DFT results

tetragonal La8Ge5Sb (I-4), neutral missing Ge atom (site 2 of 2), 28-atom supercell; HSE06; N(E) within ~0.4 eV of E_F 0.668 states/eV per atom
cubic Cu3AsS4 (P-43m), neutral missing Cu atom, 32-atom supercell; HSE06; N(E) within ~0.4 eV of E_F 0.274 states/eV per atom
tetragonal ScRu2Ge2 (I4/mmm), neutral native Ge interstitial, 25-atom supercell; HSE03; N(E) within ~0.4 eV of E_F 0.350 states/eV per atom
monoclinic Y3Ag3Ga8 (C2/m); PBEsol; N(E) within ~0.4 eV of E_F 0.292 states/eV per atom
tetragonal Ca8Sb5Te (I-4), Pb-on-Sb substitution (site 1 of 2), 1 out of 10; r²SCAN (remark: doubtful: the average over energy may be far from the value at the Fermi level itself, and can even change the other way); N(E) within ~0.4 eV of E_F 0.334 states/eV per atom
NbPtSeSTe2, two-dimensional crystal; PBEsol; N(E) within ~0.4 eV of E_F 0.500 states/eV per atom; mixing enthalpy ΔH_mix with respect to NbPtSe2Te2 and NbPtS2Te2 in the same 2D structure 4.003 meV atom⁻¹
Sc2MoGa5 (I4mm); HSE06; N(E) within ~0.4 eV of E_F 0.331 states/eV per atom
Y3NiIn3Si2 (P31m), neutral Y interstitial, 27-atom cell; r²SCAN; N(E) within ~0.4 eV of E_F 0.494 states/eV per atom
hexagonal Pt2B (P6_3/mmc); LDA; N(E) within ~0.4 eV of E_F 0.509 states/eV per atom
tetragonal TiV5Sb2 (P-4m2), neutral Sb-on-Ti antisite defect, 32-atom supercell; r²SCAN+SOC; N(E) within ~0.4 eV of E_F 0.821 states/eV per atom
monoclinic Pd5Ge (C2/m); PBEsol; N(E) within ~0.4 eV of E_F 0.745 states/eV per atom
gamma TiAl, Si-on-Ti substitution, 1 out of 16; r²SCAN+SOC; N(E) within ~0.4 eV of E_F 0.725 states/eV per atom